## the reaction Al(CH3)3* + TaBr5* → Al(CH3)3Br* + TaBr4* on Al-terminated Al3Ta(110)
RPBE//rev-vdW-DF2 results
remark: this method puts whole depositions too far uphill
reaction energy for separately adsorbed reactants and products: -0.97 eV

## the reaction Ir(cyclo[CH2CHCHCHCHCH])(EtCp)* → Ir(EtCp)* + cyclo[CH2CHCHCHCHCH]* on Ir(111)
r2SCAN+rVV10//rev-vdW-DF2 results
remark: this method puts whole depositions too far uphill
reaction energy for separately adsorbed reactants and products: -1.00 eV

## CH$_2$CN* → CH$_2$* + CN* on Co/Si-terminated CoSi(100)
rev-vdW-DF2 results
remark: not checked against measurements
reaction energy for separately adsorbed reactants and products: 0.32 eV

## Si(100)-(2×1), with one F on each dimer atom, etch step (*Ge)2SiF2 → the surface without it + SiF2(g) (SiF2 leaving; once the site has reacted with 1 F2; Ge in place of two of the site's Si neighbours), 1.18 nm² cell
HSE06-D3(BJ)//r2SCAN+rVV10 with a ωB97M-V cluster correction results
remark: r2SCAN+rVV10 missed its lab check on desorption
E$_{rxn}$ to the isolated products: 2.83 eV
desorption energy of the volatile product: 0.55 eV

## amorphous Si3N4 with 4.3 NH2 and 4.3 NH per nm², reaction [C2H3O2]* + MoO2Br2 → Br* + [C2H3O2]MoO2Br at a full inhibitor layer of acetic acid (bound by AcOH + NH2* → C2H3O2* + NH3; 4.3 per nm²), 1.16 nm² cell
optB88-vdW//r2SCAN+rVV10 results
remark: not checked against measurements; its edge-sharing tetrahedra may be unusually reactive; one patch of a glass that a learned potential made; the slab has a lower form
reaction energy with the products still adsorbed, referenced to the separated reactants: 0.02 eV

## amorphous WO3 with 4.1 OH per nm² (a model of tungsten's native oxide), reaction HfCp(NMe2)3 → Hf(C5H5)(NMe2)2* + NMe2* (HfCp(NMe2)3 = (cyclopentadienyl)tris(dimethylamido)hafnium), 1.46 nm² cell
HSE06-D3(BJ)//r2SCAN+rVV10 results
remark: not checked against measurements; one patch of a glass that a learned potential made
reaction energy with the products still adsorbed, referenced to the separated reactants: -1.78 eV

## otherwise clean Ge(001)-2×1 with in-plane strain ε∥ = −1.5%, reaction PH2* → PH* + H* (decomposition of an adsorbed fragment; the group's H moves to a surface Ge atom that is two bonds from its site, and its P atom bonds to a surface Ge atom that is two bonds from its site) at the two atoms of one dimer (Ge-PH2 and Ge-H), 2.48 nm² cell
r2SCAN+rVV10 results
remark: not checked against measurements
reaction energy for forming the product at the most favorable site found: 0.01 eV

## decomposition of surface-bound CH$_3$CHCHC to surface-bound CH$_3$CCHC and hydrogen adatom on Rh(111)
optB88-vdW//rev-vdW-DF2 results
remark: not checked against measurements
reaction energy for separately adsorbed reactants and products: 0.11 eV

## clean Ru(0001), reaction CF3C2H4SH → C3H4F3S* + H* (by S-H scission), 1.01 nm² cell
rev-vdW-DF2//r2SCAN+rVV10 results
remark: not checked against measurements
reaction energy with the products still adsorbed, referenced to the separated reactants: -2.95 eV

## the reaction SiCl3CH2CHCH2* → CH2CHCH2* + SiCl3* on Si-terminated PtSi(011) (axes b < a < c)
RPBE//rev-vdW-DF2 results
remark: not checked against measurements
reaction energy for separately adsorbed reactants and products: -0.29 eV

## amorphous Al2O3 with 7.2 OH per nm², reaction [C6H13S]* + MoO2Cl2 → Cl* + [C6H13S]MoO2Cl at a full inhibitor layer of hexanethiol (bound by HexSH + OH* → C6H13S* + H2O; 4.5 per nm²), 1.11 nm² cell
rev-vdW-DF2//r2SCAN+rVV10 results
remark: not checked against measurements; one patch of a glass that a learned potential made; the slab has a lower form
reaction energy with the products still adsorbed, referenced to the separated reactants: -0.23 eV

## clean Mo(110), reaction PhSH → SPh* + H* (by S-H scission; PhSH = benzenethiol), 1.12 nm² cell
optB88-vdW//r2SCAN+rVV10 results
remark: not checked against measurements
reaction energy with the products still adsorbed, referenced to the separated reactants: -4.79 eV